Simulation summary

Compound & Space group & Functional & V/N [Å³ per atom] \\
\hline
LiVF6 & Fm-3m & GGA-PBEsol & 13.8 \\